Simulation summary

cubic SrGe<sub>2</sub>Br<sub>6</sub> in Pa-3 was studied in DFT-HSE06 (remark: with a line 91% as strong at 233 cm⁻¹), where its frequency of the strongest Raman line in HSE06 equals 97 cm⁻¹.